crystal, symmetry, method, result
GaAgBa, P4/nmm, PBEsol+D3(BJ), calculated band gap 0.00 eV
BaSr2TiSn2O9, P3m1, PBEsol, bulk modulus 164 GPa
Cs2PbF6, P-3m1, PBEsol, mean electron mass 0.97 electron masses
Pt3Mg2Ca, P4/mmm, r²SCAN, density 11.01 g/cm³; mean distance to the nearest neighbour 2.767 Å; lattice constant a 3.075 Å; lattice constant c 10.75 Å; mean distance from the Pt site to its first shell of neighbours 2.945 Å
CdZnSr2C4N8, Amm2, TASK, calculated band gap 4.22 eV
LuAcSe3, Cmcm, r2SCAN+rVV10, mean electron mass 0.47 electron masses
V2TiZrN4, Pmmm, SevenNet-l3i5 (machine-learned potential), lowest optical phonon at the zone centre (negative if imaginary) -29.96 cm⁻¹
BiSF, P63mc, LDA, volume 20.6 Å³ per atom